| Crystal | Symmetry | Case | Functional | Remark | Result |
|---|---|---|---|---|---|
| MnFe2Co2 | Fmm2, orthorhombic | [010]–[001] shear strain: +3.38% | SevenNet-0 (machine-learned potential) | doubtful: it relaxed to a cell whose proportions differ from the given one's by over 8% | E_strained − E_unstrained -12.38 meV atom⁻¹; shear stress 0.548 GPa |
| MgVO3 | Cmcm | +1.6% biaxial strain in the (100) plane | MACE-MPA-0 (machine-learned potential) | - | E_strained − E_unstrained 5.295 meV atom⁻¹; half-trace of the in-plane stress tensor (compression negative) 3.560 GPa |
| Na2ZnBr4 | Cmmm, orthorhombic | (001) plane strained biaxially by +2%, remaining dimensions unchanged | r²SCAN | - | E_strained − E_unstrained 2.386 meV atom⁻¹; half-trace of the in-plane stress tensor (compression negative) 0.720 GPa |
| Hf2Ti2Al3 | P6/mmm | +1.5% uniaxial strain along [1-100] | SevenNet-l3i5 (machine-learned potential) | - | E_strained − E_unstrained 1.878 meV atom⁻¹; applied uniaxial stress (σ > 0 for tension) 2.198 GPa |